DFT results

BeO [F-43m] by PET-OMat-S+D3(BJ) (machine-learned potential) -> mean phonon thermal conductivity κ_ph at a temperature of 300 K 342.4 W m-1 K-1, mean κ_lat of the monoisotopic crystal at room temperature 350.1 W m-1 K-1; vs experiment: BeO (P63mc): thermal conductivity 2.1 W/(cm K), or 210 W/(m K) (density 2.8 g/cm3)